Simulation summary

Calculations on a Hf atom occupying a Ti lattice site (site 2 of 2) in D024 TiPt3 in P6_3/mmc (on 1 of 8 sublattice sites) with HISS yield a density of states within about 0.4 eV of the Fermi level of 0.201 states/eV per atom.
With r²SCAN+D3(BJ), we obtain for a sheet of Hf3TiS4Se4 in Pm (2 layers) a calculated band gap of 0.57 eV.
Calculations on an I atom occupying a Br lattice site (site 1 of 3) in C6NH6Br3 in P2_1/m (on 1 of 6 sublattice sites) with HSE06@PBE yield a calculated widest gap near the Fermi level of 4.405 eV and a calculated gap between filled and empty levels of 4.405 eV.
With rVV10, we obtain for a freestanding sheet of Cr3CoTe8 in C2/m (N = 2 layers) a calculated band gap of 0.00 eV.
Calculations on a neutral Cu-on-Pb antisite defect in CuPbAsO4 in P-1 (28-atom simulation cell) with r²SCAN yield a mean outward shift of the defect site's first shell of neighbours of 0.028 Å and a largest shift of a host atom of 0.640 Å.
With SOGGA, we obtain for InGa5Al2N2P6 in Cm (remark: doubtful: it includes the strain energy of another functional's geometry) an energy of mixing from Ga3AlNP3 and In3AlNP3 in the R3m structure of 24.35 meV/atom.
Calculations on the (11-20) facet of MgHg3Te4 in R3m (9.2 Å thick) with HSEsol yield a calculated band gap of 1.59 eV.
Calculations on Zr substituting for Ca in CaRuZn in C2/m (1 in 12) with r²SCAN yield a substitution energy of -0.14 eV.
Calculations on the (10-10) facet of LaAg3Zn2 in P6_3/mmc (11.8 Å thick) with r²SCAN yield a mean distance to the nearest neighbour of 2.734 Å, a distance between the film's outermost nuclei of 10.43 Å and a shortest distance between two atoms of 2.590 Å.
With MACE-MPA-0 (machine-learned potential), we obtain for a Ti atom occupying a Sc lattice site in YScAl2N4 in P2/m (on 1 of 4 sublattice sites) a substitution energy of 0.77 eV.
With r²SCAN, we obtain for the (110) surface of SrSbS2I in P21/m (16.8 Å film) (remark: doubtful: the cells may differ in a second way, such as a distortion that only some of them made, so their differences needn't come from the stated change) a calculated smallest direct gap of 2.289 eV.
Calculations on a neutral H vacancy (site 2 of 2) in H2CuSeO5 in P-1 (36-atom cell) with r²SCAN yield a net spin moment of the cell of 3 μB and a largest spin moment on one atom of 0.890 μB.
Calculations on the (010) facet of SnO in P2_12_12_1 (8.2 Å thick) with MACE-MPA-0 (machine-learned potential) yield a surface energy of 0.47 J/m².
With LDA, we obtain for a neutral Ag vacancy in Ag4SnBi in F-43m (24-atom cell, from the pure elements) (remark: doubtful: it includes the strain energy of another functional's geometry) a formation energy of 0.94 eV.
With r²SCAN+SOC, we obtain for Mg2Zn3S3Te2 in R3m an electron effective mass of 0.22 electron masses.
With PBEsol, we obtain for the (11-20) facet of In2Al2AsSb3 in P3m1 (4.4 Å thick) a surface energy of 0.44 J/m².
With HISS, we obtain for Sc4Cu3Ag3 in Amm2 a calculated band gap of 0.00 eV.
Calculations on Co4Pt5Ni4 in I4/m with PBEsol yield a magnetic moment of 0.89 μB per atom.
Calculations on a Co atom occupying a W lattice site in beta-WP2 (on 1 of 12 sublattice sites) with SG4 yield a density of states within about 0.4 eV of the Fermi level of 0.249 states/eV per atom.
With HISS, we obtain for HfZrInAl in P4mm a density of states within about 0.4 eV of the Fermi level of 0.510 states/eV per atom.
Calculations on NaSbS2 in C2/m with TASK yield an onset of strong absorption (10 per μm) of 2.665 eV, a reflectance at 589 nm of 28.27 %, a refractive index at 589 nm of 3.270, an extinction coefficient at 589 nm of 0.035, a refractive index at 193 nm of 1.525 and an extinction coefficient at 193 nm of 2.506.
With LDA, we obtain for a neutral vacancy on the Sc sublattice in ScInGaN3 in C2/m (24-atom simulation cell) (remark: doubtful: the moment doesn't fit the electron count, so bands are partly filled on this k-mesh) a calculated widest gap near the Fermi level of 1.470 eV and a calculated gap between filled and empty levels of 0.000 eV.
Calculations on the (010) facet of K3LaF6 in C2/m (13.3 Å thick) with r²SCAN yield a calculated smallest direct gap of 6.132 eV.
With r²SCAN, we obtain for Pd10ZnAg in C2/m a mean distance from Zn to its 12 nearest neighbours of 2.736 Å and a mean distance from Ag to its 12 nearest neighbours of 2.795 Å.
With r²SCAN, we obtain for Nb3Mo3SnGe in R3 a lattice constant a of 7.228 Å and a lattice constant c of 8.870 Å.
With HSE06, we obtain for the (11-20) facet of BaNiF6 in R-3m (11.0 Å thick) an ionization energy of 10.45 eV.
With r²SCAN, we obtain for a neutral O vacancy (next to 2 Ti) in Ba3Ti2MoO9 in P-3m1 (30-atom cell) a mean outward shift of the defect site's first shell of neighbours of 0.203 Å and a largest shift of a host atom of 0.204 Å.
With r²SCAN+rVV10, we obtain for the (100) facet of ScNi2Al2 in P4/nmm (3.8 Å thick) a surface energy of 1.73 J/m².
With MACE-MPA-0 (machine-learned potential), we obtain for the (100) surface of V2Ni3 in Cmcm (12.6 Å film) a surface energy of 2.31 J/m².
With HSE12, we obtain for the (11-20) facet of CaYPt4In2 in P-6m2 (4.5 Å thick) a calculated band gap of 0.00 eV.
With HSE06, we obtain for a (11-20) thin film of HgZn2S3 (roughly 8 angstroms thick, using the ordered phase's crystallographic axes, outermost sulfur atoms replaced by selenium) a calculated band gap of 2.65 eV.
With PBEsol, we obtain for the (001) facet of Mn2Co in I4_1/amd (5.2 Å thick) (remark: not the ground state; doubtful: the cells may be in different spin or electronic states, so their differences needn't come from the stated change) a surface energy of 3.12 J/m².